Simulation summary

compound	system	theory	remark	result
isolated system of one neutral sulfur atom and one neutral calcium atom	lowest electronic state found, relative to the separate atoms	scalar-relativistic MP2	not checked against measurements	two-body interaction energy at 0.45 Å separation 996.0 eV; two-body interaction energy at 0.5 Å separation 749.2 eV; two-body interaction energy at 0.6 Å separation 457.5 eV; two-body interaction energy at 0.7 Å separation 301.1 eV; two-body interaction energy at 0.8 Å separation 199.4 eV; two-body interaction energy at 0.9 Å separation 127.6 eV
an isolated pair of neutral P and Bi atoms	lowest electronic state found, relative to the separate atoms	scalar-relativistic CCSD(T)	not checked against measurements	two-body interaction energy at 0.5 Å separation 1831.7 eV; two-body interaction energy at 0.6 Å separation 1047.9 eV; two-body interaction energy at 0.7 Å separation 632.3 eV; two-body interaction energy at 0.8 Å separation 387.1 eV; two-body interaction energy at 0.9 Å separation 241.8 eV
isolated system of one neutral chlorine atom and one neutral ruthenium atom	lowest electronic state found, relative to the separate atoms	scalar-relativistic MP2	not checked against measurements	two-body interaction energy at 1.4 Å separation 13.65 eV; two-body interaction energy at 1.5 Å separation 7.255 eV; two-body interaction energy at 1.6 Å separation 2.928 eV; two-body interaction energy at 1.8 Å separation -1.644 eV; two-body interaction energy at 2 Å separation -3.266 eV
isolated system of one neutral fluorine atom and one neutral lanthanum atom	lowest electronic state found, relative to the separate atoms	scalar-relativistic ωB97M-V	not checked against measurements; the basis may hold a barely bound electron too tightly	two-body interaction energy at 0.35 Å separation 2543.3 eV
isolated system of one neutral fluorine atom and one neutral mercury atom	lowest electronic state found, relative to the separate atoms	scalar-relativistic PBE0	not checked against measurements	two-body interaction energy at 2 Å separation -1.473 eV
isolated system of one neutral oxygen atom and one neutral xenon atom	lowest electronic state found, relative to the separate atoms	scalar-relativistic MP2	not checked against measurements	two-body interaction energy at 1.8 Å separation 0.376 eV; two-body interaction energy at 2 Å separation 0.535 eV; two-body interaction energy at 2.2 Å separation 0.897 eV; two-body interaction energy at 2.4 Å separation 0.475 eV; two-body interaction energy at 2.6 Å separation 0.228 eV; two-body interaction energy at 2.8 Å separation 0.095 eV
isolated system of one neutral lithium atom and one neutral nickel atom	lowest electronic state found, relative to the separate atoms	scalar-relativistic ωB97M-V	not checked against measurements	two-body interaction energy at 0.7 Å separation 59.26 eV; two-body interaction energy at 0.8 Å separation 34.06 eV; two-body interaction energy at 0.9 Å separation 19.84 eV; two-body interaction energy at 1 Å separation 11.87 eV; two-body interaction energy at 1.1 Å separation 7.367 eV; two-body interaction energy at 1.2 Å separation 4.757 eV
an isolated pair of neutral O and Ba atoms	lowest electronic state found, relative to the separate atoms	scalar-relativistic Hartree-Fock	not checked against measurements	two-body interaction energy at 1.1 Å separation 40.85 eV; two-body interaction energy at 1.2 Å separation 22.93 eV; two-body interaction energy at 1.3 Å separation 12.26 eV; two-body interaction energy at 1.4 Å separation 5.919 eV; two-body interaction energy at 1.5 Å separation 2.167 eV; two-body interaction energy at 1.6 Å separation -0.034 eV